Simulation summary

We ran DSH on CaCdF4 (space group I41/amd) (on the lattice of CaZnF4) and found that its calculated lowest direct bandgap is 9.951 eV.

When BaZnGa3 (space group I-4m2) is calculated with r2SCAN+D4+SOC, the volume is 21.7 Å³/atom.

We ran DFT (PBEsol) on Al1 P1 Se1 Zn1 (space group R3m) and found that its Debye temperature from elastic constants is 369.8 K.

When Cu1 Ga2 Li1 Se4 (space group I-42m) ([100] axis strained uniaxially by +1%) is calculated with BEEF-vdW, the volume is 23.5 Å³/atom.

We ran DFT (PBEsol) on Fe2 Mg3 Mn1 Pt6 (space group Cmmm) (remark: not the ground state; doubtful: it relaxed to a cell whose proportions differ from the given one's by over 8%) and found that its formation energy from the elements is -0.49 eV atom⁻¹.

We ran DFT (PBEsol) on magnesium tetraphosphide (MgP4) (space group P2_1/c) and found that its formation energy from the elements is -0.33 eV atom⁻¹.

When Mg1 Se2 Te3 Zn4 (space group R3m) is calculated with HSE12, the volume is 27.3 Å³/atom.

When Cu2 Ga1 Sr2 (space group Immm) is calculated with PET-OMAD-S (machine-learned potential) (remark: without LO-TO splitting), the highest Γ-point phonon frequency is 209 cm⁻¹.

We ran M05 on Ca2ThTe2S2 (space group Cmmm) and found that its calculated band gap Eg is 2.21 eV.

We ran PET-OMAD-S (machine-learned potential) on Be1 Hg3 S4 (space group I-42m) (+1% biaxial strain parallel to (001), zero out-of-plane strain) and found that its lowest optical phonon frequency at Γ (imaginary shown as negative) is 34.98 cm⁻¹.

When Cs1 Hg1 Na1 Se2 (space group I-4m2) is calculated with vdW-DF-C09, the volume is 29.4 Å³/atom.

When sulphur (S) (space group P3_221) ([0001] axis strained uniaxially by +1.5%) is calculated with r2SCAN+D3(BJ), the lowest optical phonon frequency at Γ (imaginary shown as negative) is 22.08 cm⁻¹.

When TiAlTa2C4 (space group P2/m) is calculated with DFT (r2SCAN), the λ is 0.469 and the average distance an electron travels between collisions at 300 K is 7.581 nm.

When Ru1 Ta3 (space group Fm-3m) is calculated with DFT (r2SCAN), the λ is 0.269 and the average distance an electron travels between collisions at 300 K is 12.12 nm.

When Cu1 P1 Si1 Ti1 (space group P4/nmm) is calculated with rMS-RPBEl (remark: doubtful: it includes the strain energy of another functional's geometry), the formation energy from the elements is -0.56 eV atom⁻¹.

We ran OFR2 on Fe5 Hf1 (space group F-43m) ([110] axis strained uniaxially by +2.4%) and found that its calculated band gap Eg is 0.00 eV.